Computed values

With DFT (r2SCAN), we obtain for the Mössbauer signal from 193Ir nuclei in Mg2Ir2Ga (space group #127) an Ir Mössbauer ΔE_Q of -1.24 mm/s, a zz component of the Ir electric-field-gradient tensor in its principal axis system of -7.45 ×10²¹ V/m² and an EFG asymmetry parameter η at the Ir site of 0.69.
With DFT (r2SCAN), we obtain for the Mössbauer signal from 197Au nuclei in ScZr2AuN (space group #123) an Au Mössbauer ΔE_Q of -0.58 mm/s, a zz component of the Au electric-field-gradient tensor in its principal axis system of -5.45 ×10²¹ V/m² and an EFG asymmetry parameter η at the Au site of 0.00.
Calculations on the Mössbauer signal from 197Au nuclei in Zr3NiAu2Zn3 (space group #189) with DFT (r2SCAN) yield an Au Mössbauer ΔE_Q of 2.57 mm/s, a zz component of the Au electric-field-gradient tensor in its principal axis system of 24.2 ×10²¹ V/m² and an EFG asymmetry parameter η at the Au site of 0.00.
With r²SCAN+rVV10, we obtain for the 197Au Mössbauer spectrum of Cs3AuSe (space group P21/m) an Au Mössbauer ΔE_Q of -3.07 mm/s, a zz component of the Au electric-field-gradient tensor in its principal axis system of -26.5 ×10²¹ V/m² and an EFG asymmetry parameter η at the Au site of 0.77.
Calculations on the Mössbauer signal from 197Au nuclei in PuNi4Au (space group #216) with DFT (r2SCAN) yield an Au Mössbauer ΔE_Q of 0.07 mm/s, a zz component of the Au electric-field-gradient tensor in its principal axis system of 0.66 ×10²¹ V/m² and an EFG asymmetry parameter η at the Au site of 0.00.
Calculations on the 197Au Mössbauer spectrum of Cs2AgAu (space group Amm2) with DFT (r2SCAN) yield an Au Mössbauer ΔE_Q of 2.45 mm/s, a zz component of the Au electric-field-gradient tensor in its principal axis system of 20.2 ×10²¹ V/m² and an EFG asymmetry parameter η at the Au site of 0.95.
Calculations on the Mössbauer signal from 197Au nuclei in Y3PdAu2In3 (space group #189) with DFT (r2SCAN) yield an Au Mössbauer ΔE_Q of 2.56 mm/s, a zz component of the Au electric-field-gradient tensor in its principal axis system of 24.2 ×10²¹ V/m² and an EFG asymmetry parameter η at the Au site of 0.00.
Calculations on the 197Au Mössbauer spectrum of Sr2AuIn7 (space group P-4m2) with DFT (r2SCAN) yield an Au Mössbauer ΔE_Q of -1.33 mm/s, a zz component of the Au electric-field-gradient tensor in its principal axis system of -12.5 ×10²¹ V/m² and an EFG asymmetry parameter η at the Au site of 0.00.
Calculations on the Mössbauer signal from 193Ir nuclei in Sc2IrAu (space group #123) with DFT (r2SCAN) yield an Ir Mössbauer ΔE_Q of -1.33 mm/s, a zz component of the Ir electric-field-gradient tensor in its principal axis system of -8.61 ×10²¹ V/m² and an EFG asymmetry parameter η at the Ir site of 0.00.
Calculations on the Mössbauer signal from 197Au nuclei in SrAuCrTe3 (space group #11) with r²SCAN+rVV10 yield an Au Mössbauer ΔE_Q of 0.76 mm/s, a zz component of the Au electric-field-gradient tensor in its principal axis system of 6.73 ×10²¹ V/m² and an EFG asymmetry parameter η at the Au site of 0.61.
Calculations on the 197Au Mössbauer spectrum of CsAu2F7 (space group C2/c) with DFT (r2SCAN) yield an Au Mössbauer ΔE_Q of -2.83 mm/s, a zz component of the Au electric-field-gradient tensor in its principal axis system of -24.8 ×10²¹ V/m² and an EFG asymmetry parameter η at the Au site of 0.70.
Calculations on the Mössbauer signal from 197Au nuclei in TlAuCl2F2 (space group #15) with r²SCAN+rVV10 yield an Au Mössbauer ΔE_Q of 1.04 mm/s, a zz component of the Au electric-field-gradient tensor in its principal axis system of 9.77 ×10²¹ V/m² and an EFG asymmetry parameter η at the Au site of 0.07.
With DFT (r2SCAN), we obtain for the Mössbauer signal from 197Au nuclei in ordered Ba0.5Ca0.5AuP (space group #164) an Au Mössbauer ΔE_Q of 5.65 mm/s, a zz component of the Au electric-field-gradient tensor in its principal axis system of 53.2 ×10²¹ V/m² and an EFG asymmetry parameter η at the Au site of 0.00.
With DFT (r2SCAN), we obtain for the Mössbauer signal from 193Ir nuclei in Y2Rh3IrGa4 (space group #115) an Ir Mössbauer ΔE_Q of 3.67 mm/s, a zz component of the Ir electric-field-gradient tensor in its principal axis system of 23.8 ×10²¹ V/m² and an EFG asymmetry parameter η at the Ir site of 0.00.
Calculations on the Mössbauer signal from 197Au nuclei in CaPtAuAl2 (space group #129) with DFT (r2SCAN) yield an Au Mössbauer ΔE_Q of 0.59 mm/s, a zz component of the Au electric-field-gradient tensor in its principal axis system of 5.59 ×10²¹ V/m² and an EFG asymmetry parameter η at the Au site of 0.00.
With r²SCAN+rVV10, we obtain for the 193Ir Mössbauer spectrum of NiIrSb6 (space group C2/m) an Ir Mössbauer ΔE_Q of -0.62 mm/s, a zz component of the Ir electric-field-gradient tensor in its principal axis system of -3.89 ×10²¹ V/m² and an EFG asymmetry parameter η at the Ir site of 0.47.
Calculations on the Mössbauer signal from 193Ir nuclei in Sc2IrAl8 (space group #123) with DFT (r2SCAN) yield an Ir Mössbauer ΔE_Q of 0.97 mm/s, a zz component of the Ir electric-field-gradient tensor in its principal axis system of 6.30 ×10²¹ V/m² and an EFG asymmetry parameter η at the Ir site of 0.00.
Calculations on the Mössbauer signal from 197Au nuclei in Ba6RhPt2Au (space group #146) with DFT (r2SCAN) yield an Au Mössbauer ΔE_Q of -0.77 mm/s, a zz component of the Au electric-field-gradient tensor in its principal axis system of -7.26 ×10²¹ V/m² and an EFG asymmetry parameter η at the Au site of 0.00.
With DFT (r2SCAN), we obtain for the Mössbauer signal from 193Ir nuclei in C15 NdIr2 an Ir Mössbauer ΔE_Q of -3.46 mm/s, a zz component of the Ir electric-field-gradient tensor in its principal axis system of -22.4 ×10²¹ V/m² and an EFG asymmetry parameter η at the Ir site of 0.00.
With DFT (r2SCAN), we obtain for the 197Au Mössbauer spectrum of PdAuO2 (space group P63/mmc) an Au Mössbauer ΔE_Q of -2.87 mm/s, a zz component of the Au electric-field-gradient tensor in its principal axis system of -27.0 ×10²¹ V/m² and an EFG asymmetry parameter η at the Au site of 0.00.
Calculations on the Mössbauer signal from 193Ir nuclei in Sr2IrIn2 (space group #12) with DFT (r2SCAN) yield an Ir Mössbauer ΔE_Q of -1.97 mm/s, a zz component of the Ir electric-field-gradient tensor in its principal axis system of -12.8 ×10²¹ V/m² and an EFG asymmetry parameter η at the Ir site of 0.00.
Calculations on the Mössbauer signal from 197Au nuclei in BaLaAuTe3 (space group #11) with r²SCAN+rVV10 yield an Au Mössbauer ΔE_Q of 0.81 mm/s, a zz component of the Au electric-field-gradient tensor in its principal axis system of 7.56 ×10²¹ V/m² and an EFG asymmetry parameter η at the Au site of 0.20.
With r²SCAN+rVV10, we obtain for the Mössbauer signal from 197Au nuclei in SrAu2Se2 (space group #141) an Au Mössbauer ΔE_Q of -4.55 mm/s, a zz component of the Au electric-field-gradient tensor in its principal axis system of -42.1 ×10²¹ V/m² and an EFG asymmetry parameter η at the Au site of 0.33.
With DFT (r2SCAN), we obtain for the Mössbauer signal from 193Ir nuclei in IrPd2Al3 (space group #123) an Ir Mössbauer ΔE_Q of 0.50 mm/s, a zz component of the Ir electric-field-gradient tensor in its principal axis system of 3.24 ×10²¹ V/m² and an EFG asymmetry parameter η at the Ir site of 0.00.